Simulation summary

According to r2SCAN on r2SCAN+rVV10 geometries, a surface Zr atom (bonded to 8 O; 1.9 Å below the adsorbate-free surface's top heavy atom) beside reacted B2H6 (rearranged) on hydroxylated monoclinic ZrO2(-111), with 4.5 bridging OH per nm² (coverage 0.75 per nm²) (remark: other products may be lower) has a ground-state partial charge on Zr from Bader analysis of 2.67 e and a Q_Bader of Zr (final state, incl. core-hole charge) of 2.71 e.